DFT-r2SCAN gives the TiNbN2(31-1) surface (space group C2/m, No. 12) a surface energy per unit area of 1.47 J m-2. r2SCAN+U predicts that the (2-1-12) surface of Ba3HgMn2(SO4)6 (space group P312) has a surface energy per unit area of 0.43 J m-2. DFT-r2SCAN gives the double perovskite Ba2YBiO6(100) surface (space group Fm-3m, No. 225) a surface energy per unit area of 1.05 J m-2. DFT-r2SCAN gives the HfIrAs(110) surface (space group Pnma, No. 62) a surface energy per unit area of 1.43 J m-2.